{"compound": "trigonal PtTe2O6F2", "space_group": "P-3, no. 147", "method": "TM", "D(E) averaged from about 0.4 eV below to about 0.4 eV above EF [states/eV per atom]": 0.417}
{"compound": "hexagonal HfPdGa", "space_group": "P-62m, no. 189", "method": "PBEsol", "B0 [GPa]": 159}
{"compound": "hexagonal antimony pentachloride (SbCl5)", "space_group": "P63/mmc, no. 194", "method": "LDA", "hole effective mass mh* harmonically averaged over directions [m₀]": 3.021}
{"compound": "orthorhombic cyanogen (C2N2)", "space_group": "Pbca, no. 61", "system": "(001)-plane biaxial strain: +1%", "method": "HSEsol", "calculated smallest direct gap [eV]": 6.221}
{"compound": "rhombohedral BaPdC2O6", "space_group": "R-3m, no. 166", "method": "r²SCAN-L", "remark": "doubtful: it includes the strain energy of another functional's geometry", "E_f [eV atom⁻¹]": -1.57}
{"compound": "wurtzite InSb", "space_group": "P63mc", "system": "-1.2% uniaxial strain along [0001]", "method": "r2SCAN", "remark": "doubtful: the gap is so narrow that the bands may be crossed or inverted", "calculated bandgap [eV]": 0.13, "expt.": "unstrained InSb (cubic, F-43m): band gap 0.18 eV (300 K)"}
{"compound": "orthorhombic Co5Ga3", "space_group": "Cmmm, no. 65", "method": "r2SCAN", "total magnetic moment per atom [Bohr magnetons per atom]": 0.74}
{"compound": "tetragonal ZrCo2Ge3", "space_group": "I4/mmm, no. 139", "method": "PET-OMat-S (machine-learned potential)", "B0 [GPa]": 133}
{"compound": "Hf4SnS8Te2", "space_group": "P3m1", "method": "r²SCAN+rVV10", "stiffness matrix element C33 [GPa]": 35.51, "stiffness matrix element C44 [GPa]": 8.10, "Poisson's ratio (Voigt–Reuss–Hill average)": 0.245}
{"compound": "monoclinic Ag2ZnSiSeTe3", "space_group": "Cm, no. 8", "method": "PBEsol", "E_f [eV atom⁻¹]": -0.15}
{"compound": "Au4Pb", "space_group": "I4/mmm", "method": "PET-OMat-S (machine-learned potential)", "B0 [GPa]": 60}
{"compound": "Ti3Pt4Bi4", "space_group": "I-42m", "method": "SCAN0", "calculated bandgap [eV]": 1.65}